Simulation summary

compound	space group	system	theory	remark	result
tetragonal cadmium zinc beryllium telluride Cd2ZnBeTe4	I-4	H_{i}	PBEsol	-	V(host + one H atom) − V(host) 1.4 Å3; ΔM_tot of the cell on adding one H atom 0.00 μB
half-Heusler TaIrGe	-	H_{i}	r²SCAN	in a cell of 12 atoms	V(host + one H atom) − V(host) 2.9 Å3
NbCoSn	F-43m	interstitial H	r²SCAN	in a cell of 12 atoms	V(host + one H atom) − V(host) 3.1 Å3
monoclinic LiBeSnPN4	Pc	H_{i}	r²SCAN	-	V(host + one H atom) − V(host) 8.8 Å3; ΔM_tot of the cell on adding one H atom 0.99 μB
orthorhombic gadolinium magnesium aluminum oxide GdMgAlO4	Pmc2_1	H_{i}	r²SCAN	-	V(host + one H atom) − V(host) 2.9 Å3; ΔM_tot of the cell on adding one H atom 0.00 μB